Simulation summary

tetragonal Bi2O2Te (bismuth oxytelluride) (I4/mmm, No. 139)
functional: SevenNet-l3i5 (machine-learned potential)
volume: 21 Å^3/atom

orthorhombic AlScN2 (Pna21, No. 33)
functional: DFT (r2SCAN)
volume: 12 Å^3/atom

orthorhombic SnSiO4 (Cmmm, No. 65)
functional: DFT (PBEsol)
volume: 10 Å^3/atom

Si7C (P-43m)
functional: GFN1-xTB (tight binding)
volume: 19 Å^3/atom

monoclinic Al2GaIn2P5 (Cm, No. 8)
functional: MACE-MPA-0+D3(BJ) (machine-learned potential)
volume: 22 Å^3/atom

Hf2ZrTiO8 (C222)
functional: DFT (PBE)
volume: 14 Å^3/atom

trigonal MoSi3C4 (P3m1, No. 156)
functional: DFT (PBE)
volume: 11 Å^3/atom

tetragonal FeMnGe4 (I422, No. 97)
functional: DFT (PBEsol)
volume: 14 Å^3/atom

trigonal Pb6SeTe5 (P-3m1, No. 164)
functional: MACE-MPA-0 (machine-learned potential)
volume: 35 Å^3/atom

WTi5C6 (C2/m)
functional: SevenNet-l3i5 (machine-learned potential)
volume: 10 Å^3/atom

Bi4Sb4S6Te5Se (Pm)
functional: PBE+D3(BJ)
volume: 28 Å^3/atom

orthorhombic SnCu6Ge (Pmm2, No. 25)
functional: PET-MAD-S 1.6 (machine-learned potential)
volume: 13 Å^3/atom

monoclinic In3AlP2As2 (Pm, No. 6)
functional: PET-OMat-S+D3(BJ) (machine-learned potential)
volume: 25 Å^3/atom

rhombohedral perovskite AlBiO3
functional: MACE-MPA-0 (machine-learned potential)
volume: 12 Å^3/atom

Ca2Pd2Ge (Fdd2)
functional: PET-OMat-S (machine-learned potential)
volume: 22 Å^3/atom

tetragonal WGe2 (tungsten digermanide) (I4/mmm, No. 139)
functional: PET-OMat-S (machine-learned potential)
volume: 15 Å^3/atom